First-principles data

crystal; space group; case; method; energy of substitution [eV]
B2 Si1 V5; Fmmm; oxygen atom occupying a boron lattice site, site fraction 1/8; DFT-r2SCAN; -0.76
KInTe₂ (potassium indium telluride); I4/mcm; titanium atom occupying an indium lattice site, site fraction 1/8; DFT-PBEsol; -0.02